{"compound": "ordered AlAs₀.₅Sb₀.₅", "space_group": "P4̄m2", "system": "-1.5% uniaxial strain along [110]", "method": "PBEsol on HSE06 bands+SOC", "mean mobility of electrons over crystal directions at 300 K [cm² V⁻¹ s⁻¹]": 1659, "μe along the stress axis at 300 K [cm² V⁻¹ s⁻¹]": 1686, "mean electron mobility transverse to the applied stress at 300 K [cm² V⁻¹ s⁻¹]": 1646, "hole mobility at 300 K averaged over x, y and z [cm² V⁻¹ s⁻¹]": 686.6, "μp (∥ stress, 300 K) [cm² V⁻¹ s⁻¹]": 886.0, "average hole mobility perpendicular to the stress at 300 K [cm² V⁻¹ s⁻¹]": 586.8}
{"compound": "CNH₆F", "space_group": "R3m", "system": "+1.5% biaxial strain in the (0001) plane", "method": "r2SCAN+D3(BJ)", "volume [Å³/atom]": 8.2}